Relaxed structures from a DFT study of the reaction Ru(CO)4* → Ru(CO)3* + CO* on Ru/Si-terminated CsCl-type RuSi(110) precovered with 4.1 CO per nm²

They can include metastable forms and reference structures, such as a clean host or a free molecule. Learned potentials proposed many of the starting structures, and made any amorphous part.

A slab (C4O4Ru32Si32), relaxed in rev-vdW-DF2 with the first 32 atoms held:
72
Lattice="10.1525 0 0 -3.3842 9.5719 0 0 0 25" pbc="T T F"
Ru 0.846 1.196 6
Si 3.384 1.196 6
Ru 5.922 1.196 6
Si 8.46 1.196 6
Si 0 3.59 6
Ru 2.538 3.59 6
Si 5.076 3.59 6
Ru 7.614 3.59 6
Ru -0.846 5.982 6
Si 1.692 5.982 6
Ru 4.23 5.982 6
Si 6.768 5.982 6
Si -1.692 8.375 6
Ru 0.846 8.375 6
Si 3.384 8.375 6
Ru 5.922 8.375 6
Si 0 0 8.072
Ru 2.538 0 8.072
Si 5.076 0 8.072
Ru 7.614 0 8.072
Ru -0.846 2.393 8.072
Si 1.692 2.393 8.072
Ru 4.23 2.393 8.072
Si 6.768 2.393 8.072
Si -1.692 4.786 8.072
Ru 0.846 4.786 8.072
Si 3.384 4.786 8.072
Ru 5.922 4.786 8.072
Ru -2.538 7.179 8.072
Si 0 7.179 8.072
Ru 2.538 7.179 8.072
Si 5.076 7.179 8.072
Ru 0.91 1.149 10.139
Ru 2.604 3.545 10.139
Ru 7.607 3.579 10.06
Ru -0.839 5.993 10.06
Ru 4.164 6.027 10.138
Ru 5.858 8.423 10.139
Si 3.389 1.193 10.18
Ru 5.921 1.195 10.176
Si 8.485 1.23 10.173
Si -0.007 3.593 10.159
Si 5.1 3.624 10.173
Si 1.669 5.948 10.172
Si 6.775 5.978 10.158
Si -1.716 8.342 10.173
Ru 0.847 8.377 10.176
Si 3.38 8.378 10.18
Ru -0.825 2.434 12.099
Ru 0.812 4.752 12.097
Ru 5.956 4.821 12.097
Ru 7.592 7.137 12.098
Si 0 0 12.207
Si 5.076 0 12.204
Si 6.82 2.466 12.19
Si 3.384 4.786 12.206
Si -0.052 7.106 12.189
Ru 7.621 0.025 12.345
Si 1.68 2.402 12.304
Ru 4.253 2.411 12.345
Ru 2.516 7.161 12.344
Si 5.088 7.17 12.303
Ru -0.854 9.546 12.345
Si -1.693 4.785 12.499
C 7.625 0.178 14.237
C 4.397 2.472 14.236
C 2.365 7.099 14.235
C -0.865 9.391 14.237
O 7.629 0.272 15.387
O 4.485 2.518 15.386
O 2.269 7.052 15.384
O -0.878 9.293 15.386
